Simulation summary

| crystal | symmetry | method | rigidity modulus [GPa] | Young's modulus [GPa] | Poisson's ratio ν | mass per unit volume [g cm⁻³] | inverse volume compressibility [GPa] | universal anisotropic index |
|---|---|---|---|---|---|---|---|---|
| FePTe | P21/c, No. 14 | r²SCAN | 113 | 262 | 0.16 | 7.16 | 129 | 0.24 |